Simulation summary

## ZrSnO<sub>4</sub> [No. 119], (1 0 0) facet, 7.9 Å thick film
r²SCAN+D3(BJ)-ATM results
calculated lowest direct bandgap: 3.589 eV

## TaAs2, (101) film, about 10 Å thick, with Ge for the outermost As
PBEsol results
average distance from each atom to its closest neighbor: 2.653 Å
vertical height h between the lowest and highest atoms: 8.490 Å
separation between a replacement atom and the closest atom in the rest of the thin film: 2.676 Å

## Ta<sub>6</sub>W<sub>5</sub>Mo [No. 71], neutral missing Ta atom (v<sub>Ta</sub>) (next to 1 Mo and 7 W), 24-atom supercell
OFR2 results
D(E) averaged from about 0.4 eV below to about 0.4 eV above E<sub>F</sub>: 0.840 states/eV per atom

## MgMnIn<sub>4</sub>Se<sub>8</sub> [No. 160], Bi dopant on a Se site (Bi<sub>Se</sub>) (next to 3 In and 1 Mg), sublattice concentration 1/16
OFR2 results
remark: not the ground state
D(E) averaged from about 0.4 eV below to about 0.4 eV above E<sub>F</sub>: 0.223 states/eV per atom
spin polarization ratio near the Fermi energy: 47.45 %
net spin magnetization integrated over the cell: 9.274 μ_B
largest single-site spin moment (m<sub>max</sub>): 4.322 μ_B

## Au<sub>4</sub>Cu<sub>2</sub>Zn<sub>3</sub>, thin (001)-oriented layer, around 12 Å in thickness, indices relative to the ordered structure's axes, outermost Au exchanged for Ag
vdW-DF-cx results
D(E) averaged from about 0.2 eV below to about 0.2 eV above E<sub>F</sub>: 0.273 states/eV per atom

## CrCo5Al4 [P4/mmm], (101) surface, 11.1 Å film
PBEsol results
net magnetization: 0.4 μB/atom

## CoPt<sub>4</sub> [No. 12], Al dopant on a Pt site (Al<sub>Pt</sub>), sublattice concentration 1/24
PBEsol results
D(E) averaged from about 0.4 eV below to about 0.4 eV above E<sub>F</sub>: 1.219 states/eV per atom
spin polarization ratio near the Fermi energy: -28.15 %
net spin magnetization integrated over the cell: 16.11 μ_B
largest single-site spin moment (m<sub>max</sub>): 1.977 μ_B

## Zr<sub>2</sub>TiSi<sub>2</sub> [No. 127], (1 0 0) facet, 3.4 Å thick film
GAM results
remark: doubtful: it includes the strain energy of another functional's geometry
γ<sub>surf</sub>: 2.8 J m-2

## Co<sub>2</sub>Zn<sub>2</sub>Ga [No. 127], (1 0 0) facet, 8.8 Å thick film
PBEsol+DMFT results
largest long-lived d-shell local moment in the paramagnetic state: 0.882 μ_B
largest equal-time local magnetic moment of any d shell: 1.501 μ_B
QP mass enhancement: 2.334

## BaInCrF<sub>6</sub> [No. 156], neutral missing Cr atom (v<sub>Cr</sub>), 54-atom supercell
r²SCAN results
calculated max. energy gap near E<sub>F</sub>: 1.238 eV
calculated HOMO-LUMO energy gap ΔE<sub>HL</sub>: 0.518 eV

## Rh<sub>3</sub>Co<sub>4</sub> [No. 44]
PBEsol+DMFT results
largest long-lived d-shell local moment in the paramagnetic state: 0.802 μ_B
largest equal-time local magnetic moment of any d shell: 1.666 μ_B
QP mass enhancement: 2.017

## CuIrS2 [P21/m], Pt substituting for Ir, 1 in 8
r²SCAN results
energy of substitution: 0.8 eV

## FePt2Sn4 [P-1], Ru substituting for Fe, 1 in 4
HSE06 results
energy of substitution: -0.1 eV

## Ta [Im-3m], (001) surface, 4.9 Å film
PET-OMAD-S (machine-learned potential) results
γ<sub>surf</sub>: 2.7 J m-2
observed: Ta (bcc, Im-3m): mean surface energy 2.9 J/m² (value for 0 K)

## Sr<sub>2</sub>SiF<sub>8</sub> [No. 12], (0 0 1) facet, 13.1 Å thick film
HSE06 results
calculated energy gap: 7.2 eV

## NaAlI<sub>4</sub> (sodium tetraiodoaluminate) [No. 82], (1 0 0) facet, 17.8 Å thick film
r²SCAN+rVV10 results
E<sub>vac</sub> − E<sub>VBM</sub>: 6.8 eV

## VAgAl2 [P4/mmm], (110) surface, 7.8 Å film
PBEsol results
work function Φ: 4.4 eV

## Bi<sub>2</sub>S<sub>3</sub>O<sub>12</sub> [No. 15], P dopant on an O site (P<sub>O</sub>) (site 3 of 6), sublattice concentration 1/24
HSE06 results
lattice parameter along the a axis: 17.57 Å
lattice parameter b: 6.952 Å
unit cell dimension c: 8.697 Å
avg. dopant–NN distance: 2.111 Å
relative change in volume per atom: 1.397 %

## Ge<sub>3</sub>S<sub>2</sub>I<sub>2</sub> [No. 12]
GAM results
remark: doubtful: it includes the strain energy of another functional's geometry
ΔH<sub>f</sub>: -0.2 eV/atom

## RbKAuP [No. 40], neutral Rb-on-Au antisite defect (Rb<sub>Au</sub>), 32-atom supercell
r²SCANh+SOC results
calculated max. energy gap near E<sub>F</sub>: 1.374 eV
calculated HOMO-LUMO energy gap ΔE<sub>HL</sub>: 1.374 eV

## CsRbNb<sub>2</sub>N<sub>4</sub> [No. 216]
r²SCAN results
ΔH<sub>f</sub>: -1.0 eV/atom

## MgHfSn<sub>2</sub> [No. 166], (10-10) facet, 5.7 Å thick film
r²SCAN results
work function Φ: 3.8 eV

## Ta<sub>4</sub>MoSSe<sub>9</sub> [No. 160], neutral S-on-Se antisite defect (S<sub>Se</sub>) (site 2 of 9), 45-site supercell, all Δμ = 0 relative to the elemental phases
HSE06+D3(BJ) results
remark: doubtful: it includes the strain energy of another functional's geometry
defect formation enthalpy ΔH<sub>f</sub>: -0.5 eV

## MgPd<sub>3</sub>P [No. 11], (0 1 0) facet, 7.8 Å thick film
HSE12s results
calculated energy gap: 0.0 eV